{"formula": "MnAg₂BaSe₄", "sg": "I222", "xc": "r2SCAN", "density of states within about 0.2 eV of the Fermi energy [states/eV per atom]": 0.468, "spin polarization around the Fermi energy [%]": 66.58, "maximum spin magnetic moment on a single atom [μB]": 3.841}
{"formula": "Sb2B2PAs3", "sg": "Cm", "xc": "r2SCAN", "density of states within about 0.2 eV of the Fermi energy [states/eV per atom]": 0.157}
{"formula": "Nb₂Ti", "sg": "Cmcm", "xc": "r2SCAN", "density of states within about 0.2 eV of the Fermi energy [states/eV per atom]": 1.398}
{"formula": "Pt₂ScGe", "sg": "Cmcm", "xc": "HSE03", "density of states within about 0.2 eV of the Fermi energy [states/eV per atom]": 0.216}
{"formula": "GaFe₇", "sg": "I4/mmm", "case": "lattice parameters set to Fe₇Sn values", "xc": "PBEsol", "density of states within about 0.2 eV of the Fermi energy [states/eV per atom]": 0.756, "spin polarization around the Fermi energy [%]": -16.46, "maximum spin magnetic moment on a single atom [μB]": 2.388}
{"formula": "Mo2Cr2C3", "sg": "C2/m", "xc": "rSCAN", "density of states within about 0.2 eV of the Fermi energy [states/eV per atom]": 0.656}
{"formula": "CrRb₃Te₄", "sg": "I4̄3m", "case": "-1.5% (001) biaxial strain", "xc": "PBEsol+SOC", "density of states within about 0.2 eV of the Fermi energy [states/eV per atom]": 0.574, "maximum absolute site-resolved orbital moment m_orb [μB]": 0.011}
{"formula": "Zr6FeBi2", "sg": "P-62m", "xc": "HSE06", "density of states within about 0.2 eV of the Fermi energy [states/eV per atom]": 0.510}
{"formula": "CoUSb₂", "sg": "P4/nmm", "xc": "HSE06", "remark": "not the ground state", "density of states within about 0.2 eV of the Fermi energy [states/eV per atom]": 0.452, "spin polarization around the Fermi energy [%]": -14.94, "maximum spin magnetic moment on a single atom [μB]": 1.791}
{"formula": "AlCoF₆", "sg": "R3̄", "case": "lattice parameters set to IrAlF₆ values", "xc": "PBEsol", "density of states within about 0.2 eV of the Fermi energy [states/eV per atom]": 0.847, "spin polarization around the Fermi energy [%]": -100, "maximum spin magnetic moment on a single atom [μB]": 3.033}
{"formula": "Hf2CAs", "sg": "P63/mmc", "case": "on the lattice of Hf2CSb", "xc": "HSE06", "density of states within about 0.2 eV of the Fermi energy [states/eV per atom]": 0.490, "isotropic shear modulus μ (Hill approximation) [GPa]": 51.20, "aggregate Young's modulus Y (VRH) [GPa]": 132.4, "elastic stiffness coefficient c11 [GPa]": 178.5, "elastic stiffness coefficient c12 [GPa]": 98.02, "elastic stiffness coefficient c13 [GPa]": 75.78}
{"formula": "AgLaC", "sg": "P4/nmm", "case": "lattice parameters set to LaAgO values", "xc": "mBEEF", "density of states within about 0.2 eV of the Fermi energy [states/eV per atom]": 0.506}